DFT results

formula & space group & case & theory & result \\
\hline
K$_{3}$Na$_{2}$In$_{4}$I$_{9}$ & Immm & - & r²SCAN+rVV10 & calculated VBM–CBM gap 1.60 eV \\
La$_{2}$Hf$_{3}$N$_{6}$ & C2/m & (001) facet & DFT (r2SCAN) & surface energy 1.04 J/m2 \\
Li$_{3}$SiSe$_{4}$ & P$\bar{1}$ & - & hybrid DFT (HSE06) & calculated minimum direct energy gap 3.11 eV; calculated E$_{gap}$ with SO coupling 2.96 eV \\
hexagonal delafossite copper scandium oxide & - & - & hybrid DFT (HSE06) & ΔH$_{f}$ -2.53 eV/atom \\
Mg$_{6}$Zn$_{5}$Ga$_{2}$Sb$_{2}$O$_{18}$F$_{2}$ & I$\bar{4}$ & (100) facet & DFT (r2SCAN) & surface energy 1.29 J/m2 \\
Hf1 Nb1 O4 & No. 14 & - & DFT (r2SCAN) & density 7.75 g cm⁻³; energy relative to competing phases 47 meV/atom; cohesive energy per atom 7.28 eV/atom \\
MgZnZrSiN$_{4}$ & Pc & - & DFT (r2SCAN) & V/N 12.1 Å³ per atom \\
Li$_{2}$Sc$_{3}$Zr$_{5}$N$_{9}$ & P2/m & - & DFT (r2SCAN) & ΔH$_{f}$ -1.84 eV/atom \\
CsCl-type RuSi & Pm-3m & (110) surface, slab: large & the study of adsorption in BEEF-vdW (on RPBE's structures) & BEEF-vdW ensemble uncertainty in the H adsorption energy 0.11 eV \\
K$_{2}$Zr$_{2}$SnO$_{7}$ & Pnma & - & hybrid DFT (HSE06) & calculated VBM–CBM gap 4.87 eV \\
Li$_{4}$Ba$_{3}$Cu$_{2}$Ge$_{2}$SiS$_{12}$ & C2 & - & DFT (r2SCAN) & G 28 GPa; modulus of elasticity 69 GPa \\
B$_{2}$SO$_{6}$ & C2/m & (001) facet & r²SCAN+rVV10 & E$_{vac}$ − E$_{VBM}$ 8.69 eV \\
RhZr$_{2}$Te$_{6}$ & C2/m & - & DFT (r2SCAN) & G 9 GPa; modulus of elasticity 24 GPa \\
Y$_{8}$Ir & P$\bar{3}$m1 & - & DFT (r2SCAN) & V/N 32.2 Å³ per atom \\
SnSi2O6 & C2 & - & DFT (r2SCAN) & magnetic moment 0.00 μ_B/atom \\
Pr$_{2}$NiSn$_{6}$ & Cmmm & (041) facet, no spin & DFT (r2SCAN) & surface energy 0.82 J/m2 \\
Na$_{6}$Sr$_{4}$TaSbO$_{12}$ & F222 & - & hybrid DFT (HSE06) & calculated minimum direct energy gap 4.84 eV; calculated E$_{gap}$ with SO coupling 4.77 eV \\
TaNF$_{2}$ & P6$_{3}$/mmc & - & hybrid DFT (HSE06) & calculated minimum direct energy gap 1.87 eV; calculated E$_{gap}$ with SO coupling 1.68 eV \\
distrontium stannate (Sr$_{2}$SnO$_{4}$) & Pbam & element: O, temperature: 1200, vacancies: 2 & PET-MAD corrected by r²SCAN, by classical dynamics & base-10 logarithm of the partial ionic conductivity of oxygen at 1200 K with 2% of O sites unoccupied (value or upper bound) -1.46 log₁₀ of S/cm; Arrhenius barrier E$_{act}$ for O diffusion at a vacancy fraction of 2% on O sites, by MD with a DFT-corrected force field 0.78 eV \\
PtCu$_{2}$Be$_{9}$ & P$\bar{4}$m2 & (102) facet & DFT (r2SCAN) & surface energy 2.38 J/m2 \\
Mg$_{3}$Se$_{2}$S & Cmc2$_{1}$ & - & DD-r²SCANH with spin-orbit coupling & calculated VBM–CBM gap 4.85 eV \\
MnRuGa$_{2}$ & Fm$\bar{3}$m & - & DFT (r2SCAN) & V/N 13.8 Å³ per atom \\
NaLa$_{4}$Pd$_{15}$ & R$\bar{3}$m & - & DFT (r2SCAN) & bulk modulus 115 GPa \\
MgNiGa$_{2}$ & Cmcm & - & DFT (r2SCAN) & magnetic moment 0.00 μ_B/atom \\